Computed values

Within r²SCAN ΔSCF on r²SCAN+rVV10 geometries, a surface Hf atom (bonded to 6 O, and to N of the adsorbate; 1.5 Å below the adsorbate-free surface's top heavy atom) beside intact adsorbed trimethyl(pyrrolidino)silane on hydroxylated monoclinic HfO2(-111), with 2.3 terminal OH and 2.3 bridging OH per nm² (coverage 0.76 per nm²) (remark: its lab check passed, but had no case like this; less sure for a transition metal in a compound) is found to have a XPS chemical shift of Hf 4f7/2 from the substrate component of 0.21 eV, a ΔBE_initial(Hf 4f7/2) vs. substrate peak of 0.20 eV and a core-hole screening contribution to the Hf 4f7/2 BE shift relative to the substrate signal of 0.01 eV.